First-principles data

Cu(CH3NC(CH3)NCH2) adsorbed on Al-terminated θ-CuAl2(001)
functional: RPBE//rev-vdW-DF2
remark: the same calculation in rev-vdW-DF2 missed its lab check; some starts fell apart, so it may be short-lived
formation energy (against Cu(s), CH4(g), NH3(g) and H2(g)): 4.85 eV

a-GaZnO (Ga:Zn = 1:2), O atom (bonded to 1 Ga and 3 Zn; 3.26 Å from the defect) at an O vacancy holding two H (charge +2; as one H on metal and a hydroxyl; the missing O was bonded to 2 Ga and 1 Zn; nearest metals Ga at 1.8 Å, Ga at 1.9 Å, Zn at 2.3 Å, Zn at 2.7 Å and Zn at 3.6 Å)
functional: r2SCAN
remark: such values missed their lab check; a learned potential made the glass
quadrupole coupling C_Q of ¹⁷O: 1.82 MHz
field-gradient asymmetry η: 0.84

a-SiO2 slab with 4.1 surface OH per nm², reaction O-H* + Zr(NMe2)4 → O-Zr(NMe2)3* + HNMe2 (Zr(NMe2)4 = tetrakis(dimethylamido)zirconium) at a full inhibitor layer of bis(dimethylamino)dimethylsilane (bound by SiMe2(NMe2)2 + H* → SiC4H12N* + C2H7N; 2.1 per nm²), 1.45 nm² cell
functional: r2SCAN+rVV10
remark: not checked against measurements; one patch of a glass that a learned potential made; the slab has a lower form
transition-state energy (relative to the separated reactants): -0.25 eV
activation barrier (from the adsorbed state): 0.48 eV
reaction energy (from the separated reactants to the adsorbed products): -1.33 eV
reaction energy (from the separated reactants to the separated products): -0.80 eV

the aqueous conversion of [W(OH)5(H2O)]⁻ (distorted octahedral, triplet) to [WO(OH)3]⁻ (square planar, singlet), balanced by liquid water
functional: PBE0-D3(BJ)/SMD//B3LYP-D4 with no outer waters
remark: not checked against measurements
standard Gibbs energy change at 25 °C: -1.3 kJ/mol

bare W(110), reaction Hf(NEtMe)4 → C12H31HfN4* + H* (by C-H scission; Hf(NEtMe)4 = tetrakis(ethylmethylamido)hafnium) at a full inhibitor layer of butanethiol (bound by BuSH → C4H9* + S* + ½ H2; 2.7 per nm²), 1.48 nm² cell
functional: r2SCAN+rVV10
remark: not checked against measurements; the inhibitors move aside, over an unknown barrier
transition-state energy (relative to the separated reactants): 0.08 eV
activation barrier (from the adsorbed state): 1.18 eV
shift of the transition-state energy by the inhibitor (inhibited less uninhibited surface, each at its best site): 3.49 eV

TiN(111) surface with a full O monolayer at bulk-continuation N sites, one in three O present as O-H, reaction O-H* + Hf(NMe2)4 → O-Hf(NMe2)3* + HNMe2 (Hf(NMe2)4 = tetrakis(dimethylamido)hafnium) at a full inhibitor layer of trimethoxy(propyl)silane (bound by Si(nPr)(OMe)3 + H* → SiC5H13O2* + CH4O; 1.8 per nm²), less one molecule per cell,, 1.62 nm² cell
functional: optB88-vdW//r2SCAN+rVV10
remark: not checked against measurements; other bonds change too
reaction energy (from the separated reactants to the separated products): -3.54 eV

the gas-phase ion-pair formation e⁻ + [CuCl]2 → CuCl⁺ + CuCl⁻ + e⁻
functional: CCSD(T)//ωB97X-D3(BJ)
remark: not checked against measurements
thermochemical threshold energy at 0 K: 11.14 eV

O-site vacancy in a low-density amorphous InGaZnO4 model (5.24 g/cm³), 168-atom sample no. 8
functional: HISS
remark: a learned potential made the glass; not checked against measurements; corrected for the glass's own relaxation
transition level below conduction band (+2/0, between each charge's most stable site): 0.20 eV

gaseous MoH2(EtCp)2, 10 Pa in 100 Pa of N2
functional: unimolecular rate theory on PBE0-D3(BJ)
remark: the same calculation in ωB97M-V missed its lab check on main-group rates; the fastest channel needs a change of spin, so may be far slower
log10 of an upper bound on the total one-step unimolecular decomposition rate in s⁻¹ (100 °C): 2.3
log10 of an upper bound on the total one-step unimolecular decomposition rate in s⁻¹ (200 °C): 5.4
log10 of an upper bound on the total one-step unimolecular decomposition rate in s⁻¹ (300 °C): 6.7
log10 of an upper bound on the total one-step unimolecular decomposition rate in s⁻¹ (400 °C): 6.8

gas-phase reaction MoH2Cp2 + Si(OH)2(OSiH3)2 → MoH(OSi(OH)(OSiH3)2)Cp2 + H2, second reactant: a molecular model of a geminal silanol; surface modeled: silica
functional: transition-state theory with Eckart tunneling on ωB97M-V//ωB97X-D3(BJ)
remark: not checked against measurements
log10 of the rate constant in cm³ molecule⁻¹ s⁻¹ (100 °C, high-pressure limit): -37.5
log10 of the rate constant in cm³ molecule⁻¹ s⁻¹ (200 °C, high-pressure limit): -33.0
log10 of the rate constant in cm³ molecule⁻¹ s⁻¹ (300 °C, high-pressure limit): -30.0
log10 of the rate constant in cm³ molecule⁻¹ s⁻¹ (400 °C, high-pressure limit): -27.9

amorphous indium gallium zinc oxide with an atomic ratio of In:Ga:Zn = 3:1:2, O atom (bonded to 3 In and 1 Zn; 3.22 Å from the defect) at interstitial H (charge -1; as H on metal; nearest metals In at 1.7 Å, In at 3.1 Å, In at 3.3 Å, Ga at 3.6 Å and Zn at 3.7 Å)
functional: r2SCAN
remark: not checked against measurements; a learned potential made the glass; usually not the lowest form at this charge; without the cell's charged background, about 0.2 eV higher per unit of positive charge; with the core hole its sign may differ
initial-state O 1s binding-energy shift (relative to its element's mean in the defect-free film): -0.48 eV
initial-state O 1s binding-energy shift (relative to the same atom without the defect): 0.03 eV

2-atom Al cluster on bare Ta-terminated θ-TaN(0001), lowest form found, unreacted with the surface
functional: RPBE
remark: the same calculation in r2SCAN+rVV10 missed its lab check
binding energy per atom against isolated adatoms (positive if bound): 0.13 eV
energy to detach one atom as an isolated adatom: 0.26 eV
energy per atom relative to the bulk metal: -0.43 eV
binding energy per atom against free atoms (positive if bound): 3.59 eV

free-standing 2H-WSe2 monolayer with Cl at the Se site
functional: r2SCAN+rVV10
remark: a lower bound, as the guest's own compounds aren't counted; not checked against measurements
formation energy when neutral (W-rich, with Cl from Cl2 gas): 0.29 eV
formation energy when neutral (Se-rich, with Cl from Cl2 gas): 1.10 eV

Σ57 (871)[-111] symmetric tilt grain boundary in bcc Mo
functional: LAK + Landauer transport
remark: the same calculation in r2SCAN missed its lab check
specific resistance: 0.610 fΩ m²
mean electron reflection probability: 40.6 %
Landauer conductance per area: 0.6661 ×10¹⁵ S/m²

Ru(C6H6)(chd) adsorbed on Ru(0001) precovered with 7.5 H per nm², 1.59 nm² cell, chd: 1,3-cyclohexadiene
functional: optB88-vdW//rev-vdW-DF2
remark: the same calculation in rev-vdW-DF2 missed its lab check on clean surfaces
adsorption energy (negative if bound): -1.54 eV
change in adsorption energy from the clean surface (positive if weaker): 0.11 eV

L12 ScRh3, r2SCAN structure
functional: PBEsol + Boltzmann transport with a constant mean free path
remark: the same calculation in r2SCAN missed its lab check; the mean Hall coefficient's sign depends on the scattering that is assumed
ordinary weak-field Hall coefficient at 295 K (negative if electron-like): -0.243 ×10⁻¹⁰ m³/C

polar orthorhombic (Pca21) ZrO2 with Y on 6.25% of the cation sites and compensating vacancies on 1.56% of the O sites, with the dopants filling adjacent cation planes in turn, normal to the polar phase's b axis, stress-free, Zr30Y2O63 cell, uniform polarization reversal through the tetragonal structure
functional: r2SCAN
remark: the same calculation in r2SCAN+rVV10 missed its lab check; real films switch at far lower fields
intrinsic coercive field from the path's steepest slope (forward): 7.8 MV/cm
intrinsic coercive field from the path's steepest slope (backward): 5.7 MV/cm

amorphous In-Ga oxide (In:Ga = 1:5), O atom (neighbours Ga at 1.84 Å (which has 5 O), Ga at 1.88 Å (5 O), Ga at 1.95 Å (4 O); 2.47 Å from the defect) at an O vacancy holding one H (charge -1; as H on metal; the missing O was bonded to 3 Ga; nearest metals Ga at 2.1 Å, Ga at 2.2 Å, Ga at 2.3 Å, Ga at 3.1 Å and Ga at 3.7 Å)
functional: r2SCAN
remark: not checked against measurements; a learned potential made the glass; metals trap two of the electrons, and in HSE06 such forms are almost never as stable as charge +1; includes a lasting rearrangement of the glass; without the cell's charged background, about 0.2 eV higher per unit of positive charge; with the core hole its sign may differ
initial-state O 1s binding-energy shift (relative to its element's mean in the defect-free film): -0.07 eV
initial-state O 1s binding-energy shift (relative to the same atom without the defect): -0.65 eV

adsorbed SiH4 on bare Ni(111), coverage 1.20 per nm², reacted: split into SiH3 (on Ni) and H (on Ni), 1 Si-H bond opened
functional: vdW-DF2
remark: the same calculation in r2SCAN+rVV10 missed its lab check
reactive adsorption energy from the gas (negative if exothermic): -0.82 eV

rhombohedral Zr3Al4C6 (R-3m), r2SCAN structure
functional: LAK
ballistic conductance per area (across the (0001) plane): 0.0714 ×10¹⁵ S/m²
ballistic conductance per area (across the (10-10) plane): 0.229 ×10¹⁵ S/m²
ballistic conductance per area (across the (11-20) plane): 0.234 ×10¹⁵ S/m²
ballistic conductance per area (across the (10-11) plane): 0.229 ×10¹⁵ S/m²

dissociative ionization of gaseous AlH(NH2) into Al(NH2) + H⁺ + 2 e⁻ by electron impact
functional: CCSD(T)//ωB97X-D3(BJ)
remark: not checked against measurements
thermochemical threshold energy at 0 K: 15.34 eV

amorphous Si3N4, surface groups: 4.3 NH2/nm² + 4.3 NH/nm², reaction N-[C4H8O]* + Hf(NEtMe)4 → N-Hf(NEtMe)3* + [C4H8O]NEtMe* (Hf(NEtMe)4 = tetrakis(ethylmethylamido)hafnium) at a full inhibitor layer of butanal (bound by butanal → C4H8O*; 0.9 per nm²), 1.16 nm² cell, gas at 10 Pa
functional: transition-state theory on rev-vdW-DF2//r2SCAN+rVV10
remark: not checked against measurements; an unconfirmed saddle; crowded by its periodic images; its edge-sharing tetrahedra may be unusually reactive; one patch of a glass that a learned potential made; the product can fall back, so it assumes a further step that takes 1 s; the slab has a lower form; with estimated vibrations
log10 of the net rate per site in s⁻¹, ignoring competing reactions (150 °C): -23.4
log10 of the net rate per site in s⁻¹, ignoring competing reactions (250 °C): -20.1
log10 of the net rate per site in s⁻¹, ignoring competing reactions (350 °C): -19.1

LaRuSi (P4/nmm), r2SCAN structure
functional: r2SCAN + SOC
product ρλ of resistivity and mean free path (constant mean free path, along a): 17.9 ×10⁻¹⁶ Ω m²
product ρλ of resistivity and mean free path (constant mean free path, along c): 12.5 ×10⁻¹⁶ Ω m²
product ρλ of resistivity and mean free path (constant mean free path, from the conductivity's mean over directions): 15.7 ×10⁻¹⁶ Ω m²

Si0.75Ge0.25(001) channel strained to Si with HfO2/SiO2 as gate dielectric, Si atom (bonded to 4 O at 1.60 to 1.68 Å; 2.6 Å into the amorphous SiO2 from the SiO2/HfO2 interface nearest the channel's lower face) in a stack
functional: HSE06
remark: one small model of the interface; the alloy is an ordered stand-in
intrinsic-atomic-orbital (IAO) charge of Si (ground state): 1.83 e